Computed values

## InSe, zinc-on-indium substitution in a sheet, site fraction 1/24
LDA results
net μ_spin per cell: 1 μ_B
largest atomic spin magnetic moment: 0.080 μ_B

## LaYP2O8 [I-4m2], Ge substituting for P (site 1 of 2), 16.7% Ge
PBEsol results
remark: doubtful: the moment doesn't fit the electron count, so bands are partly filled on this k-mesh
net μ_spin per cell: 0.780 μ_B
largest atomic spin magnetic moment: 0.098 μ_B

## KMgSb [P63mc], Ge substituting for Sb, 1 in 8
PBEsol results
remark: doubtful: the moment doesn't fit the electron count, so bands are partly filled on this k-mesh
net μ_spin per cell: 0.557 μ_B
largest atomic spin magnetic moment: 0.128 μ_B

## Cs2ClBr [P4/mmm, No. 123], sulfur-on-bromine substitution, biaxial ε∥ = +1.2% on (001), 25% S
PBEsol+D3(BJ) results
net μ_spin per cell: 1 μ_B
largest atomic spin magnetic moment: 0.914 μ_B

## InGaSeTe [P-6m2], Si substituting for Ga, under -0.5% of biaxial strain in the (0001) plane (on the ordered crystal's own axes), 1 in 8
PBEsol+D3 results
remark: doubtful
net μ_spin per cell: 0.114 μ_B
largest atomic spin magnetic moment: 0.022 μ_B

## ZrTiS4 [P-3m1, No. 164], arsenic-on-sulfur substitution (next to 3 Zr), site fraction 1/16
r2SCAN+rVV10 results
remark: doubtful
net μ_spin per cell: 0.312 μ_B
largest atomic spin magnetic moment: 0.087 μ_B

## B1 LiCl, platinum-on-lithium substitution, site fraction 1/16
PBE results
net μ_spin per cell: 1 μ_B
largest atomic spin magnetic moment: 0.645 μ_B

## Mg2SnSiN4 [I-4, No. 82], neutral tin monovacancy, 32 atoms per supercell
PBEsol results
net μ_spin per cell: 4 μ_B
largest atomic spin magnetic moment: 0.524 μ_B

## PbZnS2 [R3m, No. 160], arsenic-on-sulfur substitution (3-fold site), site fraction 1/14
PBE0 results
net μ_spin per cell: 1 μ_B
largest atomic spin magnetic moment: 0.307 μ_B

## Ga2Al2SbAs3 [P-4m2, No. 115], silicon-on-antimony substitution, site fraction 1/4
PBEsol results
remark: doubtful
net μ_spin per cell: 0.260 μ_B
largest atomic spin magnetic moment: 0.045 μ_B

## rhombohedral In2O3, neutral indium monovacancy, 30 atoms per supercell
PBE results
net μ_spin per cell: 3 μ_B
largest atomic spin magnetic moment: 0.481 μ_B

## SnGe3Si2N8 [Pm, No. 6], neutral germanium monovacancy (site 1 of 3), 28 atoms per supercell
PBE results
net μ_spin per cell: 4 μ_B

## W4S7Te [P3m1, No. 156], tantalum-on-tungsten substitution (site 4 of 4), site fraction 1/12
PBEsol results
remark: doubtful
net μ_spin per cell: 0.090 μ_B
largest atomic spin magnetic moment: 0.023 μ_B

## HfZrSi2O8 [Cm, No. 8], vanadium-on-silicon substitution (site 2 of 2), doped with 25% vanadium
r2SCAN+D3(BJ) results
net μ_spin per cell: 1 μ_B
largest atomic spin magnetic moment: 0.707 μ_B

## ScN [I4/mmm, No. 139], germanium-on-nitrogen substitution, biaxial ε∥ = -3% on (001), 6.25% Ge
PBE results
remark: doubtful
net μ_spin per cell: 0.406 μ_B
largest atomic spin magnetic moment: 0.106 μ_B

## 2H-AgCoO2, magnesium-on-cobalt substitution, site fraction 1/8
PBEsol results
net μ_spin per cell: 0.999 μ_B
largest atomic spin magnetic moment: 0.229 μ_B